Simulation summary

HSE06 run on Mg3Zr2Ru (No. 123) finished: near-Fermi-level density of states (DOS, window half-width ≈ 0.2 eV) = 0.798 states/eV per atom
r2SCAN run on CsRb2InCl4 (No. 10) finished: mean interatomic distance between chlorine and its 6 nearest neighbouring atoms = 3.332 Å